DFT results

freestanding Hf<sub>0.5</sub>Zr<sub>0.5</sub>O<sub>2</sub> membrane with (011) faces and 8 cation layers, derived from the polar oIII polymorph (Pca2_1), polar c axis, alternating Hf and Zr planes, 3 O adsorbed as peroxide on each surface per 37 Å² cell by one-shot HSE06 on r2SCAN+rVV10 orbitals and geometries (remark: not checked against measurements; the bare film is only metastable) => change in ionization potential relative to the bare film (from the bulk VBM, averaged over both surfaces) 2.11 eV
freestanding ZrO<sub>2</sub> membrane with (101) faces and 8 cation layers, derived from the polar oIII polymorph (Pca2_1), top and bottom surfaces each with 1 adsorbed NH<sub>3</sub> per 37 Å² cell, polar direction c by r2SCAN+rVV10 (remark: not checked against measurements; the bare film is only metastable; it may have no barrier to the lower form; sensitive to the arrangement of H; only metastable) => change in ionization potential relative to the bare film (from the bulk VBM, averaged over both surfaces) -0.05 eV
freestanding HfO<sub>2</sub> membrane with (011) faces and 8 cation layers, derived from the polar oIII polymorph (Pca2_1), polar axis along c, 3 H<sub>2</sub>O adsorbed on each surface and 1 H⁺ transferred from the positive to the negative surface per 37 Å² cell by r2SCAN+rVV10 (remark: not checked against measurements; the bare film is only metastable; some molecules are loosely bound and turn easily; sensitive to the arrangement of H) => change in ionization potential relative to the bare film (from the bulk VBM, averaged over both surfaces) 0.24 eV